Computed values

* tetragonal C1 N4 Nb8 (P4/mmm, no. 123), point defect P_N, P doping level: 25%: DFT-HSE06 density of states within about 0.4 eV of the Fermi level 0.425 states/eV per atom
* tetragonal intermetallic Zr₄NiGa (I422, no. 97), point defect Ni_Zr×, 24 atoms per supercell: DFT-HSE06 density of states within about 0.4 eV of the Fermi level 0.795 states/eV per atom
* tetragonal strontium chromium nickel phosphide (SrCrNiP₂) (I-4m2, no. 119): DFT-HSE06 density of states within about 0.4 eV of the Fermi level 0.415 states/eV per atom
* ZrMoO4 (Cmmm): DFT-PBEsol density of states within about 0.4 eV of the Fermi level 0.365 states/eV per atom, spin polarisation near the Fermi level 87.20 %, largest spin moment on one atom 1.228 μB
* rhombohedral intermetallic V₇Ni₆ (R-3m, no. 166), point defect Hf_V (6-fold site), 1 out of 28: HSE12s density of states within about 0.4 eV of the Fermi level 0.765 states/eV per atom
* Y3ZrO (R-3m), W substituting for Zr, 1 in 7: DFT-HSE06 density of states within about 0.4 eV of the Fermi level 0.974 states/eV per atom
* ZrNbRuC (P-6m2), Ti substituting for Nb, 1 in 8: r2SCAN+SOC density of states within about 0.4 eV of the Fermi level 0.581 states/eV per atom
* LaNiO3 (R-3c): DFT-HSE06 (remark: doubtful) density of states within about 0.4 eV of the Fermi level 0.088 states/eV per atom, largest spin moment on one atom 1.212 μB
* triclinic niobium vanadium manganese selenide (NbVMnSe₄) (P1, no. 1), point defect As_Se (next to 1 Mn, 1 Nb and 2 V), 1 out of 16: DFT-r2SCAN (remark: doubtful: the cells may differ in a second way, such as a distortion that only some of them made, so their differences needn't come from the stated change) density of states within about 0.4 eV of the Fermi level 0.247 states/eV per atom
* D03 Cu₃Al, point defect Pb_Al, 1 out of 8: DFT (LDA) density of states within about 0.4 eV of the Fermi level 0.267 states/eV per atom
* monoclinic intermetallic Au₃Ag₂In₃ (C2/m, no. 12): r2SCAN+SOC density of states within about 0.4 eV of the Fermi level 0.296 states/eV per atom
* monoclinic hafnium zirconium nitride (Hf₃ZrN₂) (C2/m, no. 12): DFT-r2SCAN density of states within about 0.4 eV of the Fermi level 0.624 states/eV per atom
* rhombohedral titanium vanadium molybdenum carbide (Ti₂VMoC₄) (R3m, no. 160): rev-vdW-DF2 density of states within about 0.4 eV of the Fermi level 0.435 states/eV per atom
* rhombohedral C4 Mo1 N1 Ti4 (R-3m, no. 166), point defect Hᵢ×, 40 atoms per supercell: OFR2 density of states within about 0.4 eV of the Fermi level 0.288 states/eV per atom
* AlB2-type vanadium diboride, point defect v_B×, 24 atoms per supercell: DFT-r2SCAN density of states within about 0.4 eV of the Fermi level 0.363 states/eV per atom
* Mn2FeSi (I4/mmm), neutral Mn-on-Fe antisite, 32-atom cell: DFT-r2SCAN density of states within about 0.4 eV of the Fermi level 0.748 states/eV per atom, spin polarisation near the Fermi level -5.54 %
* tetragonal chromium tin oxide (CrSnO₄) (I-4m2, no. 119): DFT-PBEsol density of states within about 0.4 eV of the Fermi level 0.312 states/eV per atom, spin polarisation near the Fermi level 98.27 %, largest spin moment on one atom 1.803 μB
* tetragonal intermetallic HfNi₄Al₃ (P4/mmm, no. 123), point defect Ga_Al (site 3 of 3), 1 out of 12: r2SCAN+SOC density of states within about 0.4 eV of the Fermi level 0.502 states/eV per atom
* Ca2Pd3NiAs4 (P-4m2), neutral Ni-on-As antisite (site 2 of 3), 30-atom cell: DFT-PBEsol density of states within about 0.4 eV of the Fermi level 0.552 states/eV per atom
* orthorhombic hafnium iron nitride (Hf₃FeN) (Cmcm, no. 63), point defect Ga_Fe, 1 out of 6: DFT-r2SCAN density of states within about 0.4 eV of the Fermi level 0.548 states/eV per atom
* Au12Cu3Zn (P4/mmm): AM05 density of states within about 0.4 eV of the Fermi level 0.286 states/eV per atom
* triclinic Sc3 Se2 Te2 (P-1, no. 2), point defect Y_Sc (next to 3 Se and 3 Te), 1 out of 12: HISS density of states within about 0.4 eV of the Fermi level 0.267 states/eV per atom
* tetragonal C1 N1 Nb2 Zr2 (P4mm, no. 99), point defect Hf_Zr (next to 1 N), Hf doping level: 25%: HSE12+SOC density of states within about 0.4 eV of the Fermi level 0.359 states/eV per atom
* trigonal intermetallic La₃RhIn₃Sn₂ (P31m, no. 157), point defect V_Sn×, 27 atoms per supercell: GAM density of states within about 0.4 eV of the Fermi level 0.716 states/eV per atom
* trigonal yttrium rhodium telluride (Y₆RhTe₂) (P31m, no. 157), point defect Teᵢ×, 27 atoms per supercell: DFT-PBEsol density of states within about 0.4 eV of the Fermi level 0.810 states/eV per atom
* ω-tungsten diboride: rev-vdW-DF2 density of states within about 0.4 eV of the Fermi level 0.273 states/eV per atom
* CaCu2AlS4 (I-42m): DFT-HSE06 density of states within about 0.4 eV of the Fermi level 0.289 states/eV per atom
* SbP5 (P21/m): DFT-HSE06 density of states within about 0.4 eV of the Fermi level 0.076 states/eV per atom
* Ca2Zn11CuGe4 (I4/mmm): DFT-HSE06 density of states within about 0.4 eV of the Fermi level 0.194 states/eV per atom, energy of mixing from CaCu6Ge2 and CaZn6Ge2 in the P4/mmm structure -17.65 meV/atom
* tetragonal calcium lanthanum telluride (CaLa₄Te₅) (I4/mmm, no. 139): r2SCAN+SOC density of states within about 0.4 eV of the Fermi level 0.593 states/eV per atom
* cubic intermetallic UNiPt₄ (F-43m, no. 216): rVV10 density of states within about 0.4 eV of the Fermi level 1.960 states/eV per atom
* monoclinic scandium ruthenium lead oxide (ScRuPb₂O₆) (P2₁/c, no. 14), point defect V_Sc×, 40 atoms per supercell: DFT-PBEsol (remark: not the ground state) density of states within about 0.4 eV of the Fermi level 0.421 states/eV per atom, spin polarisation near the Fermi level 17.41 %, net spin moment of the cell 6.166 μB, largest spin moment on one atom 0.909 μB